DFT-HSE06 predicts that the (100) surface of In2Al3Sb5 (Imm2) (8.9 Å film) has an EA of 3.78 eV.

HISS gives the (100) surface of Mg2Cd3Te5 (Imm2) (9.2 Å film) an EA of 3.35 eV.

DFT (LDA) predicts that chalcopyrite AISe (110) (thickness t = 4.3 Å) has an EA of 4.23 eV.

HSE12+SOC gives monoclinic LiTlZnSe2 (010) (C2/m, no. 12) (thickness t = 8.3 Å) an EA of 2.82 eV.

HISS gives tetragonal K2OsO2Cl4 (101) (I4/mmm, no. 139) (thickness t = 5.4 Å) an EA of 3.74 eV.

SOGGA gives a bromine substitutional on astatine (BrAt) (2-fold site) in a sheet of LaAt3 (1 out of 24) an EA of 3.63 eV.

DFT (LDA) predicts that a nanosheet of Sn4Se3S5 (remark: doubtful) has an EA of 5.45 eV.

PBE0@PBE gives a sheet of HfS2 an EA of 4.38 eV.

DFT (LDA) gives a nanosheet of monoclinic Sb2AsS2 (C2/m, no. 12) (3-layer slab) an EA of 4.10 eV.

DFT-PBEsol predicts that tetragonal CuCd2InS4 (100) (I-42m, no. 121) (thickness t = 5.6 Å) has an EA of 3.86 eV.

HSE12 gives rhombohedral KCd2Zn2As3 (11-20) (R-3m, no. 166) (thickness t = 10.5 Å) an EA of 3.38 eV.

DFT-HSE06 gives rhombohedral HgZn4SeTe4 (11-20) (R3m, no. 160) (thickness t = 4.3 Å) an EA of 3.03 eV.

DFT (LDA) gives the (001) surface of orthorhombic cadmium(II) telluride (CdTe) (Pbca, no. 61) (thickness t = 8.0 Å) an EA of 4.11 eV. Experimentally, CdTe (F-43m) has an electron affinity of 4.5 eV (300 K).

DFT-r2SCAN predicts that the (010) surface of SnS (P212121) (8.9 Å film) has an EA of 3.61 eV. In the lab, SnS (Pnma) shows an electron affinity of 3.65 eV (single crystal, 300 K, XPS and IPES).

vdW-DF3-opt1 predicts that a nanosheet of monoclinic In2Ga4Te3S3 (Cm, no. 8) (1-layer slab) (remark: doubtful) has an EA of 4.42 eV.

DFT-r2SCAN gives the (100) surface of MgTiO3 (P-1) (20.1 Å film) an EA of 1.84 eV.

PBEsol+D3 gives orthorhombic MgZnS2 (010) (Pmc21, no. 26) (thickness t = 6.8 Å) an EA of 3.41 eV.

DFT-PBEsol predicts that rhombohedral NaPrS2 (11-20) (R-3m, no. 166) (thickness t = 6.1 Å) has an EA of 3.19 eV.

DFT-r2SCAN predicts that the (010) surface of orthorhombic ytterbium dibromide (YbBr2) (Pnnm, no. 58) (thickness t = 10.2 Å) (remark: 4f levels left out) has an EA of 2.57 eV.

DFT-r2SCAN predicts that orthorhombic CoPTe (100) (Pca21, no. 29) (thickness t = 11.6 Å) has an EA of 4.69 eV.

TASK predicts that a (11-20) thin film of ZnAlPS (ca. 13 Å thick, in the ordered crystal's own setting) has an EA of 3.51 eV.

DFT-HSE06 predicts that a neutral Al vacancy in a sheet of CoAlCl6 (32-atom cell) (remark: doubtful: the cells may be in different spin or electronic states, so their differences needn't come from the stated change) has an EA of 7.37 eV.

DFT (LDA) predicts that a sheet of HfZr3S8 has an EA of 5.54 eV.

DFT-PBEsol predicts that monoclinic ZrSnS4 (100) (P21, no. 4) (thickness t = 12.5 Å) has an EA of 5.93 eV.